Simulation summary

DFT-r2SCAN predicts that vanadium incorporated on the Ti sublattice in ZnTi2N MAX phase (1 in 16) has a lattice parameter a of 2.995 angstrom, a c of 13.28 angstrom, an average distance from the dopant site to its 3 nearest neighbors of 2.012 angstrom and a volume change per atom of -0.856 %.
DFT-r2SCAN predicts that rhombohedral CsICl6 in R-3m, no. 166 has a lattice parameter a of 10.06 angstrom and a c of 9.008 angstrom.